Simulation summary

ScRh3 in Pm-3m, (311) surface, 5.8 Å film
functional: PBEsol
E_surf: 2.51 J m-2

Au2 Mg1 Y1 in #123, (110) surface plane, 9.6 Å film
functional: PBEsol
E_surf: 0.96 J m-2

Al2 Cu2 Ni1 in #8, (010) surface plane, 5.3 Å film
functional: optB86b-vdW
remark: doubtful: it includes the strain energy of another functional's geometry
E_surf: 1.91 J m-2

beta-HfMo2O8 in #15, Bi(Hf) center, 1 in 4
functional: HSE06
computed largest energy gap near the Fermi level: 2.339 eV
computed highest occupied to lowest unoccupied eigenvalue gap: 0.750 eV
total spin magnetic moment of the cell: 1 Bohr magnetons
largest local magnetic moment (spin contribution): 0.220 Bohr magnetons

Cu2 S1 Se3 Si1 Zn1 in #8, (010) surface plane, 15.4 Å film
functional: PBEsol
E_vac − E_VBM: 5.30 eV

Cu1 Ga1 N2 Ti4 in #187, (11-20) surface plane, 7.4 Å film
functional: BEEF-vdW
remark: doubtful: it includes the strain energy of another functional's geometry
E_surf: 2.05 J m-2

Ti3VMoC5 in Cm
functional: r2SCAN+SOC
formation energy: -0.77 eV/atom

Co3Cu2Al8 in Cmmm
functional: r2SCAN
lattice parameter a: 8.011 Å
b: 11.36 Å
cell length c: 4.027 Å
mass density: 4.709 g/cm³
mean NN distance: 2.428 Å
closest atom–atom distance: 2.397 Å

Ni1 Rh5, (110)-oriented film, about 8 Å thick ({100} on the underlying cubic axes)
functional: HISS
density of states within about 0.2 eV of the Fermi energy: 1.115 states/eV per atom

I5 In4 Tl1 in #71
functional: HSE06
computed minimum vertical band gap: 1.968 eV

Hf1 In2 Pd4 Sb2 Ti3 in #5
functional: PBEsol
computed energy band gap: 0.45 eV

Al4 As7 Ga1 In3 Sb1 in #6
functional: MACE-MPA-0 (machine-learned potential)
vL (polycrystal): 4.458 km/s
speed of sound (shear waves, polycrystal): 2.323 km/s
ΘD (elastic): 260.1 K

Sc3RuPt2 in P4/mmm, neutral Sc vacancy (14-fold site), 24-atom cell, from the pure elements
functional: PBEsol
remark: doubtful
defect formation enthalpy ΔHf: 3.68 eV

Cu1 In1 Mn2 Se4 in #121, Mn(Se)^{0} center, 32-atom cell, from the pure elements
functional: PBEsol
defect formation enthalpy ΔHf: 3.66 eV

BaCuN in P-1, P substituting for N (site 1 of 2), 1 in 12
functional: r2SCAN+D4
computed highest occupied to lowest unoccupied eigenvalue gap: 0.000 eV

Cl6 Cs1 Li1 Sn1 in #149
functional: PBEsol
formation energy: -1.47 eV/atom

Co2 Ga5 La1 in #71, (100) surface plane, 4.0 Å film
functional: LDA
remark: doubtful: it includes the strain energy of another functional's geometry
E_surf: 1.47 J m-2

Ge2 S1 Sn1 Te2 in #156, Al(Ge) center (next to 3 S and 3 Te), 1 in 8
functional: r2SCAN
lattice parameter a: 4.196 Å
cell length c: 10.57 Å
doped-site bond distance d_avg, averaged over the 6 nearest neighbours: 2.736 Å
volume change per atom: -1.781 %

Cu4Sn in P4/nbm
functional: WC
density of states within about 0.4 eV of the Fermi energy: 0.309 states/eV per atom

Mg3 Pt7, (100)-oriented film, about 14 Å thick ({110} on the underlying cubic axes)
functional: PBEsol
lattice parameter a: 3.937 Å
b: 5.529 Å
mean NN distance: 2.689 Å
height difference Δz between the highest and lowest atoms: 12.43 Å

tetragonal SiS2
functional: mTASK
computed largest energy gap near the Fermi level: 4.738 eV
computed highest occupied to lowest unoccupied eigenvalue gap: 4.738 eV

Fe5Ag4Ni in Pmmm
functional: EAM (force field)
volume: 14.4 Å³ per atom

In3GaSe3S in Pmc21
functional: HSE06+D3
volume: 28.2 Å³ per atom

Co1 Cu2 Pt1 in #139, (100) surface plane, 7.3 Å film
functional: AM05
vacuum work function: 4.68 eV

HfZr2S3Se3 in R3, sheet, 1 layer
functional: r2SCAN+rVV10
remark: doubtful: it includes the strain energy of another functional's geometry
formation energy: -1.65 eV/atom

C3N2H4I in #12, nanosheet, 2 layers
functional: r2SCAN+D4
conduction band minimum below the vacuum level: 2.91 eV

YSc2N3 in Pmmn, C substituting for N (next to 4 Sc and 2 Y), 4.17% C
functional: HSE06
remark: doubtful: the run may have ended in a false, metastable or unconverged electronic or spin state
computed largest energy gap near the Fermi level: 0.557 eV
computed highest occupied to lowest unoccupied eigenvalue gap: 0.000 eV
total spin magnetic moment of the cell: 0.250 Bohr magnetons
largest local magnetic moment (spin contribution): 0.080 Bohr magnetons

FeSi-type PdAl
functional: LDA
computed energy band gap: 0.00 eV

La2Ir4AsP3 in P-4m2, Pb substituting for As, 1 in 4
functional: HSE06
remark: doubtful: it includes the strain energy of another functional's geometry
substitution energy: 3.34 eV

ordered Ta0.5Nb2.5Ir in #115
functional: r2SCAN+SOC
density of states within about 0.4 eV of the Fermi energy: 0.648 states/eV per atom

Co6 Fe4 Ni1 Pd5 in #2
functional: PBEsol
formation energy: 0.09 eV/atom

Hf3 Mg1 N4 in #221, Va(Mg)^{0} center, 32-atom cell
functional: SCAN
remark: doubtful
density of states within about 0.4 eV of the Fermi energy: 0.123 states/eV per atom